Simulation summary

Q: What does DFT-LDA give for Y2AlN3 (space group Immm) (+1.6% biaxial strain in the (010) plane)?
A: The cell volume per atom is 13 Å³ per atom.

Q: What does r2SCAN meta-GGA give for chalcopyrite ZnSiP₂ (space group I4̄2d) (2.5 GPa)?
A: The cell volume per atom is 18 Å³ per atom.